Relaxed structures from a DFT study of a neutral N atom on Si's site in clean Si(001)-2×1, with its top layer of Ge

They can include metastable forms and reference structures, such as a clean host or a free molecule. Learned potentials proposed many of the starting structures, and made any amorphous part.

A slab (Ge16H32NSi207, net moment 1 μB), relaxed in r2SCAN+rVV10 with the first 64 atoms held:
256
Lattice="15.3748 0 0 0 15.3748 0 0 0 32.5" pbc="T T F"
H 1.133 1.922 6
H 2.711 1.922 6
H 4.977 1.922 6
H 6.554 1.922 6
H 8.82 1.922 6
H 10.398 1.922 6
H 12.664 1.922 6
H 14.242 1.922 6
H 1.133 5.766 6
H 2.711 5.766 6
H 4.977 5.766 6
H 6.554 5.766 6
H 8.82 5.766 6
H 10.398 5.766 6
H 12.664 5.766 6
H 14.242 5.766 6
H 1.133 9.609 6
H 2.711 9.609 6
H 4.977 9.609 6
H 6.554 9.609 6
H 8.82 9.609 6
H 10.398 9.609 6
H 12.664 9.609 6
H 14.242 9.609 6
H 1.133 13.453 6
H 2.711 13.453 6
H 4.977 13.453 6
H 6.554 13.453 6
H 8.82 13.453 6
H 10.398 13.453 6
H 12.664 13.453 6
H 14.242 13.453 6
Si 0 1.922 6.968
Si 3.844 1.922 6.968
Si 7.687 1.922 6.968
Si 11.531 1.922 6.968
Si 0 5.766 6.968
Si 3.844 5.766 6.968
Si 7.687 5.766 6.968
Si 11.531 5.766 6.968
Si 0 9.609 6.968
Si 3.844 9.609 6.968
Si 7.687 9.609 6.968
Si 11.531 9.609 6.968
Si 0 13.453 6.968
Si 3.844 13.453 6.968
Si 7.687 13.453 6.968
Si 11.531 13.453 6.968
Si 0 0 8.327
Si 3.844 0 8.327
Si 7.687 0 8.327
Si 11.531 0 8.327
Si 0 3.844 8.327
Si 3.844 3.844 8.327
Si 7.687 3.844 8.327
Si 11.531 3.844 8.327
Si 0 7.687 8.327
Si 3.844 7.687 8.327
Si 7.687 7.687 8.327
Si 11.531 7.687 8.327
Si 0 11.531 8.327
Si 3.844 11.531 8.327
Si 7.687 11.531 8.327
Si 11.531 11.531 8.327
Si 1.922 0 9.694
Si 5.765 0 9.686
Si 9.61 0 9.682
Si 13.454 0 9.686
Si 1.922 3.845 9.684
Si 5.765 3.844 9.685
Si 9.609 3.844 9.68
Si 13.453 3.844 9.685
Si 1.922 7.687 9.684
Si 5.766 7.687 9.685
Si 9.609 7.687 9.679
Si 13.453 7.687 9.685
Si 1.922 11.53 9.684
Si 5.765 11.531 9.685
Si 9.609 11.531 9.68
Si 13.453 11.531 9.685
Si 5.764 1.923 11.044
Si 9.609 1.924 11.037
Si 13.454 1.923 11.044
Si 1.922 5.766 11.042
Si 5.766 5.766 11.045
Si 9.609 5.766 11.034
Si 13.453 5.766 11.045
Si 1.922 9.609 11.042
Si 5.766 9.609 11.044
Si 9.609 9.609 11.034
Si 13.453 9.609 11.044
Si 5.764 13.452 11.044
Si 9.609 13.451 11.037
Si 13.454 13.452 11.045
Si 1.922 1.931 11.051
Si 1.922 13.444 11.051
Si 3.846 1.932 12.41
Si 7.69 1.922 12.396
Si 11.528 1.923 12.397
Si 15.373 1.932 12.41
Si 0.002 5.767 12.402
Si 3.842 5.767 12.403
Si 7.694 5.766 12.396
Si 11.524 5.766 12.396
Si 0.002 9.607 12.402
Si 3.843 9.608 12.403
Si 7.693 9.609 12.396
Si 11.525 9.609 12.396
Si 3.846 13.444 12.41
Si 15.373 13.442 12.41
Si 7.691 13.452 12.396
Si 11.528 13.452 12.397
Si 0.005 0 13.754
Si 3.836 0 13.756
Si 7.692 0 13.751
Si 11.52 0 13.751
Si 7.697 3.845 13.754
Si 11.527 3.846 13.755
Si 3.854 3.857 13.776
Si 15.37 3.858 13.776
Si 0 7.687 13.761
Si 3.838 7.688 13.762
Si 7.694 7.687 13.754
Si 11.516 7.688 13.754
Si 3.854 11.518 13.776
Si 7.698 11.529 13.753
Si 11.527 11.53 13.755
Si 15.37 11.516 13.776
Si 1.919 0 15.126
Si 5.765 0 15.094
Si 9.605 0 15.124
Si 13.449 0 15.089
Si 1.925 3.846 15.13
Si 9.612 3.834 15.121
Si 5.793 3.865 15.127
Si 13.434 3.869 15.128
Si 1.918 7.687 15.128
Si 5.772 7.687 15.104
Si 9.604 7.687 15.131
Si 13.438 7.687 15.102
Si 1.925 11.528 15.13
Si 5.793 11.509 15.127
Si 9.612 11.541 15.121
Si 13.434 11.506 15.127
Si 5.772 1.923 16.446
Si 13.453 1.923 16.441
Si 5.772 13.452 16.445
Si 13.453 13.452 16.44
Si 1.923 1.922 16.49
Si 9.61 1.918 16.492
Si 1.921 5.767 16.491
Si 5.801 5.799 16.492
Si 9.606 5.754 16.481
Si 13.415 5.804 16.495
Si 1.921 9.607 16.491
Si 5.801 9.576 16.493
Si 9.606 9.621 16.481
Si 13.415 9.571 16.495
Si 1.923 13.453 16.49
Si 9.61 13.457 16.491
Si 3.871 1.922 17.819
Si 7.666 1.917 17.827
Si 11.559 1.916 17.818
Si 15.35 1.921 17.82
Si 3.872 5.766 17.822
Si 15.344 5.766 17.823
Si 3.872 9.609 17.822
Si 15.344 9.609 17.823
Si 3.872 13.453 17.818
Si 7.666 13.457 17.827
Si 11.56 13.459 17.817
Si 15.35 13.454 17.819
Si 7.724 5.792 17.889
Si 11.487 5.795 17.888
Si 7.724 9.583 17.889
Si 11.487 9.58 17.888
Si 3.909 0 19.173
Si 7.678 0 19.186
Si 11.603 0 19.178
Si 15.355 0 19.176
Si 3.869 3.843 19.175
Si 7.636 3.837 19.187
Si 11.551 3.834 19.174
Si 15.312 3.842 19.176
Si 3.938 7.687 19.163
Si 15.309 7.687 19.164
Si 3.869 11.532 19.175
Si 7.636 11.538 19.186
Si 11.552 11.542 19.173
Si 15.312 11.533 19.176
Si 7.932 7.688 19.326
Si 11.298 7.688 19.338
Si 1.949 0 20.441
Si 9.652 -0.001 20.447
Si 1.9 3.845 20.443
Si 9.595 3.93 20.446
Si 1.942 7.687 20.443
N 9.597 7.688 20.375
Si 9.596 11.444 20.444
Si 1.9 11.531 20.443
Si 5.791 -0.001 20.613
Si 13.486 0 20.621
Si 5.739 3.844 20.617
Si 13.428 3.845 20.612
Si 5.87 7.688 20.594
Si 13.386 7.687 20.599
Si 5.739 11.53 20.617
Si 13.428 11.53 20.612
Si 9.632 6.063 21.523
Si 9.633 9.312 21.519
Si 1.921 1.922 21.78
Si 9.618 1.959 21.776
Si 1.92 5.767 21.782
Si 1.921 9.608 21.781
Si 9.618 13.414 21.777
Si 1.921 13.453 21.782
Si 5.756 1.918 22.002
Si 13.45 1.925 22.005
Si 5.741 5.787 21.976
Si 13.461 5.779 21.979
Si 5.742 9.588 21.977
Si 13.461 9.596 21.977
Si 13.45 13.45 22.005
Si 5.756 13.456 22.004
Si 7.81 5.744 23.087
Si 11.411 6.011 23.105
Si 11.411 9.366 23.103
Si 7.812 9.628 23.086
Si 7.762 2.029 23.24
Si 7.762 13.343 23.241
Si 3.766 1.791 23.277
Si 11.456 1.807 23.273
Si 0.074 2.05 23.273
Si 0.068 5.64 23.273
Si 3.766 5.905 23.28
Si 3.766 9.473 23.28
Si 0.068 9.729 23.27
Si 0.072 13.32 23.274
Si 3.766 13.585 23.279
Si 11.458 13.57 23.274
Ge 10.584 3.923 23.877
Ge 10.591 11.454 23.881
Ge 2.915 3.846 24.083
Ge 0.929 7.685 24.09
Ge 8.679 7.686 24.08
Ge 2.911 11.53 24.084
Ge 0.929 15.372 24.086
Ge 8.612 15.373 24.099
Ge 8.255 3.949 24.647
Ge 8.26 11.421 24.647
Ge 3.309 0.001 24.89
Ge 10.988 0.001 24.884
Ge 0.53 3.845 24.88
Ge 3.308 7.689 24.899
Ge 11.081 7.689 24.873
Ge 0.526 11.523 24.881

A slab (Ge16H32NSi207, net moment 1 μB), relaxed in r2SCAN+rVV10 with the first 64 atoms held:
256
Lattice="15.3748 0 0 0 15.3748 0 0 0 32.5" pbc="T T F"
H 1.133 1.922 6
H 2.711 1.922 6
H 4.977 1.922 6
H 6.554 1.922 6
H 8.82 1.922 6
H 10.398 1.922 6
H 12.664 1.922 6
H 14.242 1.922 6
H 1.133 5.766 6
H 2.711 5.766 6
H 4.977 5.766 6
H 6.554 5.766 6
H 8.82 5.766 6
H 10.398 5.766 6
H 12.664 5.766 6
H 14.242 5.766 6
H 1.133 9.609 6
H 2.711 9.609 6
H 4.977 9.609 6
H 6.554 9.609 6
H 8.82 9.609 6
H 10.398 9.609 6
H 12.664 9.609 6
H 14.242 9.609 6
H 1.133 13.453 6
H 2.711 13.453 6
H 4.977 13.453 6
H 6.554 13.453 6
H 8.82 13.453 6
H 10.398 13.453 6
H 12.664 13.453 6
H 14.242 13.453 6
Si 0 1.922 6.968
Si 3.844 1.922 6.968
Si 7.687 1.922 6.968
Si 11.531 1.922 6.968
Si 0 5.766 6.968
Si 3.844 5.766 6.968
Si 7.687 5.766 6.968
Si 11.531 5.766 6.968
Si 0 9.609 6.968
Si 3.844 9.609 6.968
Si 7.687 9.609 6.968
Si 11.531 9.609 6.968
Si 0 13.453 6.968
Si 3.844 13.453 6.968
Si 7.687 13.453 6.968
Si 11.531 13.453 6.968
Si 0 0 8.327
Si 3.844 0 8.327
Si 7.687 0 8.327
Si 11.531 0 8.327
Si 0 3.844 8.327
Si 3.844 3.844 8.327
Si 7.687 3.844 8.327
Si 11.531 3.844 8.327
Si 0 7.687 8.327
Si 3.844 7.687 8.327
Si 7.687 7.687 8.327
Si 11.531 7.687 8.327
Si 0 11.531 8.327
Si 3.844 11.531 8.327
Si 7.687 11.531 8.327
Si 11.531 11.531 8.327
Si 1.922 0 9.694
Si 5.764 0 9.686
Si 9.609 0 9.682
Si 13.454 0 9.686
Si 1.922 3.845 9.684
Si 5.766 3.844 9.685
Si 9.609 3.844 9.68
Si 13.453 3.844 9.685
Si 1.921 7.687 9.684
Si 5.766 7.687 9.685
Si 9.609 7.687 9.679
Si 13.453 7.687 9.685
Si 1.922 11.53 9.684
Si 5.766 11.53 9.685
Si 9.609 11.531 9.68
Si 13.453 11.531 9.685
Si 5.764 1.923 11.045
Si 9.609 1.924 11.037
Si 13.454 1.923 11.044
Si 1.921 5.766 11.042
Si 5.766 5.766 11.044
Si 9.609 5.766 11.034
Si 13.453 5.766 11.044
Si 1.921 9.609 11.042
Si 5.766 9.608 11.045
Si 9.609 9.609 11.034
Si 13.453 9.609 11.044
Si 5.764 13.452 11.045
Si 9.609 13.451 11.037
Si 13.454 13.452 11.044
Si 1.922 1.931 11.051
Si 1.922 13.444 11.051
Si 3.846 1.932 12.41
Si 7.691 1.923 12.397
Si 11.528 1.923 12.396
Si 15.372 1.931 12.41
Si 0.001 5.766 12.403
Si 3.842 5.768 12.402
Si 7.694 5.765 12.396
Si 11.525 5.766 12.396
Si 0.001 9.608 12.403
Si 3.842 9.608 12.402
Si 7.694 9.609 12.396
Si 11.525 9.609 12.396
Si 3.846 13.443 12.41
Si 15.372 13.443 12.41
Si 7.691 13.451 12.397
Si 11.528 13.453 12.396
Si 0.008 0 13.756
Si 3.839 0 13.754
Si 7.698 0 13.751
Si 11.526 0 13.751
Si 7.692 3.845 13.755
Si 11.521 3.846 13.754
Si 3.848 3.859 13.776
Si 15.364 3.856 13.776
Si 0.006 7.687 13.762
Si 3.844 7.688 13.761
Si 7.703 7.687 13.754
Si 11.524 7.688 13.754
Si 3.848 11.516 13.776
Si 7.692 11.529 13.755
Si 11.521 11.53 13.753
Si 15.365 11.518 13.776
Si 1.924 0 15.126
Si 5.769 0 15.089
Si 9.613 0 15.124
Si 13.454 0 15.094
Si 1.919 3.846 15.13
Si 9.606 3.834 15.121
Si 5.785 3.869 15.128
Si 13.425 3.866 15.127
Si 1.926 7.687 15.128
Si 5.78 7.687 15.102
Si 9.615 7.687 15.131
Si 13.447 7.687 15.104
Si 1.919 11.528 15.13
Si 5.785 11.506 15.128
Si 9.606 11.541 15.121
Si 13.426 11.509 15.127
Si 5.765 1.923 16.44
Si 13.446 1.923 16.446
Si 5.766 13.452 16.44
Si 13.447 13.452 16.446
Si 1.921 1.922 16.49
Si 9.609 1.918 16.492
Si 1.923 5.768 16.491
Si 5.804 5.804 16.495
Si 9.613 5.754 16.481
Si 13.417 5.799 16.493
Si 1.923 9.607 16.491
Si 5.804 9.571 16.494
Si 9.613 9.621 16.481
Si 13.417 9.576 16.492
Si 1.921 13.453 16.49
Si 9.609 13.457 16.491
Si 3.869 1.921 17.82
Si 7.659 1.916 17.817
Si 11.553 1.917 17.828
Si 15.347 1.922 17.819
Si 3.874 5.766 17.823
Si 15.346 5.766 17.822
Si 3.874 9.609 17.823
Si 15.346 9.609 17.822
Si 3.869 13.454 17.819
Si 7.659 13.459 17.817
Si 11.553 13.458 17.827
Si 15.347 13.453 17.819
Si 7.732 5.795 17.888
Si 11.494 5.792 17.89
Si 7.731 9.58 17.888
Si 11.495 9.583 17.889
Si 3.864 0 19.176
Si 7.616 0 19.177
Si 11.54 0 19.186
Si 15.309 0 19.173
Si 3.906 3.842 19.176
Si 7.667 3.833 19.174
Si 11.582 3.837 19.187
Si 15.349 3.842 19.176
Si 3.909 7.688 19.164
Si 15.281 7.687 19.163
Si 3.906 11.533 19.176
Si 7.667 11.541 19.173
Si 11.584 11.538 19.186
Si 15.35 11.532 19.175
Si 7.92 7.687 19.338
Si 11.287 7.688 19.326
Si 1.894 0.001 20.442
Si 9.566 -0.001 20.447
Si 1.944 3.845 20.444
Si 9.622 3.929 20.446
Si 1.902 7.688 20.443
N 9.622 7.689 20.375
Si 9.624 11.444 20.443
Si 1.944 11.531 20.443
Si 5.733 0 20.62
Si 13.428 0 20.613
Si 5.791 3.845 20.612
Si 13.479 3.845 20.618
Si 5.832 7.687 20.599
Si 13.349 7.687 20.595
Si 5.791 11.53 20.611
Si 13.479 11.53 20.617
Si 9.584 6.062 21.522
Si 9.587 9.311 21.519
Si 1.923 1.922 21.782
Si 9.6 1.958 21.777
Si 1.923 5.768 21.781
Si 1.924 9.609 21.782
Si 9.601 13.413 21.776
Si 1.923 13.454 21.781
Si 5.768 1.925 22.005
Si 13.463 1.919 22.004
Si 5.758 5.779 21.977
Si 13.476 5.786 21.978
Si 5.758 9.596 21.977
Si 13.478 9.588 21.977
Si 5.768 13.45 22.004
Si 13.462 13.456 22.003
Si 11.406 5.745 23.087
Si 7.806 6.01 23.106
Si 7.808 9.365 23.102
Si 11.408 9.63 23.086
Si 11.456 2.031 23.241
Si 11.456 13.344 23.241
Si 0.078 1.789 23.279
Si 7.761 1.806 23.273
Si 3.771 2.054 23.274
Si 3.776 5.644 23.27
Si 0.078 5.902 23.281
Si 0.079 9.47 23.281
Si 3.777 9.733 23.272
Si 3.771 13.323 23.273
Si 0.079 13.583 23.278
Si 7.761 13.569 23.273
Ge 8.627 3.922 23.882
Ge 8.632 11.453 23.877
Ge 2.916 0.001 24.086
Ge 10.606 0 24.099
Ge 0.932 3.844 24.084
Ge 2.916 7.689 24.089
Ge 10.539 7.689 24.081
Ge 0.933 11.528 24.084
Ge 10.958 3.952 24.647
Ge 10.961 11.423 24.648
Ge 8.23 0 24.884
Ge 3.317 3.85 24.88
Ge 0.537 7.686 24.899
Ge 8.138 7.689 24.873
Ge 3.318 11.528 24.881
Ge 0.536 15.373 24.89

A slab (Ge16H32NSi207, net moment 1 μB), relaxed in r2SCAN+rVV10 with the first 64 atoms held:
256
Lattice="15.3748 0 0 0 15.3748 0 0 0 32.5" pbc="T T F"
H 1.133 1.922 6
H 2.711 1.922 6
H 4.977 1.922 6
H 6.554 1.922 6
H 8.82 1.922 6
H 10.398 1.922 6
H 12.664 1.922 6
H 14.242 1.922 6
H 1.133 5.766 6
H 2.711 5.766 6
H 4.977 5.766 6
H 6.554 5.766 6
H 8.82 5.766 6
H 10.398 5.766 6
H 12.664 5.766 6
H 14.242 5.766 6
H 1.133 9.609 6
H 2.711 9.609 6
H 4.977 9.609 6
H 6.554 9.609 6
H 8.82 9.609 6
H 10.398 9.609 6
H 12.664 9.609 6
H 14.242 9.609 6
H 1.133 13.453 6
H 2.711 13.453 6
H 4.977 13.453 6
H 6.554 13.453 6
H 8.82 13.453 6
H 10.398 13.453 6
H 12.664 13.453 6
H 14.242 13.453 6
Si 0 1.922 6.968
Si 3.844 1.922 6.968
Si 7.687 1.922 6.968
Si 11.531 1.922 6.968
Si 0 5.766 6.968
Si 3.844 5.766 6.968
Si 7.687 5.766 6.968
Si 11.531 5.766 6.968
Si 0 9.609 6.968
Si 3.844 9.609 6.968
Si 7.687 9.609 6.968
Si 11.531 9.609 6.968
Si 0 13.453 6.968
Si 3.844 13.453 6.968
Si 7.687 13.453 6.968
Si 11.531 13.453 6.968
Si 0 0 8.327
Si 3.844 0 8.327
Si 7.687 0 8.327
Si 11.531 0 8.327
Si 0 3.844 8.327
Si 3.844 3.844 8.327
Si 7.687 3.844 8.327
Si 11.531 3.844 8.327
Si 0 7.687 8.327
Si 3.844 7.687 8.327
Si 7.687 7.687 8.327
Si 11.531 7.687 8.327
Si 0 11.531 8.327
Si 3.844 11.531 8.327
Si 7.687 11.531 8.327
Si 11.531 11.531 8.327
Si 5.764 -0.001 9.686
Si 13.455 -0.001 9.686
Si 1.922 3.846 9.685
Si 5.765 3.845 9.686
Si 9.609 3.844 9.68
Si 13.453 3.845 9.687
Si 1.922 7.691 9.683
Si 5.765 7.689 9.685
Si 9.609 7.689 9.679
Si 13.453 7.689 9.685
Si 1.922 11.529 9.682
Si 5.765 11.53 9.685
Si 9.609 11.531 9.68
Si 13.453 11.53 9.685
Si 1.922 15.369 9.691
Si 9.61 15.373 9.681
Si 1.922 1.924 11.042
Si 5.762 1.921 11.044
Si 9.609 1.921 11.034
Si 13.456 1.921 11.044
Si 1.922 5.772 11.04
Si 5.764 5.769 11.045
Si 9.609 5.768 11.034
Si 13.454 5.769 11.045
Si 1.922 9.612 11.044
Si 5.765 9.61 11.047
Si 9.609 9.61 11.035
Si 13.453 9.61 11.047
Si 9.609 13.45 11.038
Si 5.763 13.451 11.045
Si 13.455 13.451 11.045
Si 1.922 13.44 11.052
Si 0.004 1.925 12.405
Si 3.84 1.925 12.406
Si 7.69 1.919 12.393
Si 11.528 1.92 12.393
Si 0.003 5.775 12.402
Si 3.84 5.776 12.403
Si 7.693 5.77 12.395
Si 11.525 5.77 12.395
Si 0.003 9.61 12.405
Si 3.842 9.613 12.406
Si 7.693 9.61 12.398
Si 11.525 9.61 12.398
Si -0.002 13.437 12.413
Si 3.846 13.439 12.413
Si 7.689 13.45 12.396
Si 11.529 13.45 12.397
Si 7.695 3.843 13.743
Si 11.528 3.844 13.745
Si 0.008 3.856 13.76
Si 3.84 3.857 13.76
Si -0.001 7.695 13.768
Si 3.838 7.697 13.769
Si 7.695 7.69 13.757
Si 11.515 7.691 13.757
Si 3.857 11.517 13.788
Si 7.697 11.53 13.757
Si 11.528 11.531 13.759
Si 15.368 11.514 13.787
Si 0.009 15.369 13.754
Si 3.833 15.369 13.757
Si 7.693 15.372 13.752
Si 11.521 15.372 13.751
Si 9.612 3.835 15.107
Si 1.924 3.858 15.133
Si 5.776 3.861 15.095
Si 13.449 3.861 15.098
Si 1.918 7.696 15.137
Si 5.773 7.698 15.11
Si 9.604 7.688 15.136
Si 13.437 7.694 15.108
Si 1.925 11.529 15.14
Si 5.799 11.505 15.141
Si 9.612 11.543 15.123
Si 13.429 11.499 15.141
Si 1.92 15.372 15.133
Si 5.763 15.369 15.093
Si 9.606 15.371 15.126
Si 13.452 15.367 15.087
Si 5.757 1.929 16.422
Si 13.466 1.924 16.419
Si 13.45 13.45 16.449
Si 1.923 1.928 16.486
Si 9.61 1.922 16.479
Si 9.604 5.745 16.474
Si 1.919 5.78 16.505
Si 5.779 5.783 16.459
Si 13.432 5.784 16.462
Si 1.919 9.613 16.508
Si 5.821 9.579 16.521
Si 9.608 9.628 16.484
Si 13.396 9.571 16.523
Si 1.923 13.451 16.505
Si 5.779 13.451 16.456
Si 9.613 13.455 16.501
Si 3.87 1.936 17.814
Si 7.649 1.931 17.793
Si 11.575 1.917 17.786
Si 15.352 1.929 17.814
Si 3.877 5.78 17.826
Si 7.684 5.779 17.838
Si 11.521 5.773 17.84
Si 15.335 5.778 17.828
Si 3.879 9.616 17.835
Si 15.337 9.612 17.839
Si 11.559 13.445 17.834
Si 3.879 13.456 17.831
Si 7.673 13.453 17.846
Si 15.344 13.451 17.833
Si 7.753 9.567 17.924
Si 11.46 9.556 17.924
Si 11.555 3.824 19.149
Si 3.905 0.015 19.168
Si 7.665 0.034 19.163
Si 11.616 0.017 19.156
Si 15.355 0.009 19.174
Si 7.628 3.839 19.161
Si 15.312 3.848 19.172
Si 3.871 3.855 19.177
Si 3.96 7.701 19.181
Si 15.278 7.696 19.188
Si 3.879 11.537 19.197
Si 7.649 11.535 19.225
Si 11.549 11.531 19.211
Si 15.301 11.533 19.2
Si 8 7.62 19.298
Si 11.221 7.612 19.308
N 9.604 7.364 20.122
Si 1.948 0.008 20.441
Si 9.65 0.173 20.39
Si 1.898 3.855 20.442
Si 9.593 3.944 20.412
Si 1.939 7.686 20.436
Si 1.9 11.538 20.452
Si 9.602 11.702 20.491
Si 5.787 0.036 20.603
Si 13.486 0.019 20.617
Si 5.747 3.87 20.613
Si 13.424 3.856 20.6
Si 5.925 7.698 20.596
Si 13.318 7.691 20.604
Si 5.755 11.544 20.65
Si 13.419 11.536 20.656
Si 9.605 6.079 21.397
Si 9.658 13.671 21.73
Si 1.919 1.93 21.776
Si 9.618 2.052 21.791
Si 1.918 5.774 21.792
Si 1.914 9.606 21.773
Si 1.925 13.464 21.789
Si 5.75 1.947 22.003
Si 13.451 1.943 22.001
Si 5.762 5.807 21.986
Si 13.443 5.783 21.976
Si 5.746 9.602 22.012
Si 13.432 9.592 22.026
Si 5.744 13.497 21.996
Si 13.456 13.483 22.017
Si 9.633 10.246 22.301
Si 7.868 5.851 23.018
Si 11.354 6.024 23.019
Si 7.786 13.53 23.177
Si 11.446 13.656 23.247
Si 3.759 1.819 23.276
Si 11.471 1.848 23.301
Si 0.074 2.059 23.273
Si 7.745 2.108 23.259
Si 0.052 5.645 23.274
Si 3.779 5.927 23.283
Si 3.748 9.476 23.275
Si 0.073 9.721 23.265
Si 0.076 13.334 23.285
Si 3.766 13.611 23.298
Si 11.517 9.354 23.403
Si 7.673 9.513 23.374
Ge 10.543 3.944 23.862
Ge 0.931 0.011 24.095
Ge 8.681 0.13 24.138
Ge 2.91 3.877 24.084
Ge 0.928 7.679 24.097
Ge 2.914 11.544 24.079
Ge 10.902 11.521 24.21
Ge 8.479 11.538 24.312
Ge 8.532 7.617 24.477
Ge 8.218 4.055 24.626
Ge 3.312 0.034 24.9
Ge 11.064 0.055 24.929
Ge 0.524 3.854 24.882
Ge 11.048 7.539 24.937
Ge 3.309 7.7 24.909
Ge 0.529 11.522 24.874
